HSE06 run on Al2Ni (space group Fm-3m) finished: calculated Eg = 0.0 eV
WC run on Ni3CoSe2S2 (space group Cmm2), m/n superlattice, m = 1, n = 1 finished: calculated Eg = 0.0 eV
r2SCAN run on Ta3Au (space group P4/mmm) finished: electronic DOS in a window of about ±0.4 eV centered on the Fermi energy = 0.847 states/eV per atom
SevenNet-0 (machine-learned potential) run on ZrSrAs2 (space group P63/mmc) finished: bulk modulus = 59 GPa
r2SCAN run on Nb2MgC (space group R-3m) finished: density ρ = 5.752 g/cm3, ⟨dNN⟩ = 2.416 angstrom, cell length a = 3.135 angstrom, cell length c = 22.60 angstrom, average distance between Nb and its 3 nearest neighbours = 2.178 angstrom
HSE06+D3(BJ) run on Ni3GeTe2, 2D sheet, 2L, θ = 180°, Te atop Te finished: E_vac − EF = 4.5 eV
PET-OMat-S (machine-learned potential) run on Sr2Mg2BiSb (space group P4/nmm), 2 + 2 superlattice finished: bulk modulus = 36 GPa
BLYP run on In4RhPt (space group Pmmn), m/n superlattice, m = 2, n = 2 (remark: doubtful: the k-mesh, or the interpolation on it, may be too coarse) finished: electronic DOS in a window of about ±0.4 eV centered on the Fermi energy = 0.437 states/eV per atom
TPSS run on chalcopyrite MgSiSb2 (remark: doubtful) finished: electron effective mass m* = 0.36 m_0
HSE06 run on Pb3Ir2 (space group P-3m1) (remark: doubtful: it relaxed to a cell whose proportions differ from the given one's by over 8%) finished: E_f = 0.2 eV per atom
PBEsol run on LiLuPdGe (space group F-43m) finished: orientationally averaged effective hole mass (harmonic average) = 0.225 m_0, isotropic shear modulus μ (Hill approximation) = 45.33 GPa, VRH Young's modulus = 118.5 GPa, C11 = 135.9 GPa, C12 = 86.00 GPa, C44 = 67.55 GPa
PBEsol+DMFT run on CrIrNi (space group P21/m) finished: highest long-lived on-site d-electron moment in the paramagnetic (PM) phase = 0.303 μB, maximum short-time (τ = 0) d-shell moment = 2.066 μB, quasiparticle mass enhancement = 1.307